Calculated properties

Task: estimate the transition-state theory on ωB97M-V//r²SCAN+rVV10 result for the reaction O-H* + Ru(tmm)(CO)3 → O-Ru(CO)3(tmm·H)* (Ru(tmm)(CO)3 = tricarbonyl(trimethylenemethane)ruthenium) at a full inhibitor layer of pivalic acid (bound by tBuCOOH + OH* → C5H9O2* + H2O; 0.7 per nm²) on methylated amorphous SiO2 with 2.8 Si-CH3/nm² and 1.4 OH/nm² (model of SiOCH) (1.45 nm² cell, gas at 10 Pa) (remark: not checked against measurements; one patch of a glass that a learned potential made; the product can fall back, so it assumes a further step that takes 1 s; the slab may have a lower form; with estimated vibrations).
Answer: log10(r_net / s⁻¹) per site at 150 °C, competing reactions neglected -14.0, log10(r_net / s⁻¹) per site at 250 °C, competing reactions neglected -12.6 and log10(r_net / s⁻¹) per site at 350 °C, competing reactions neglected -12.8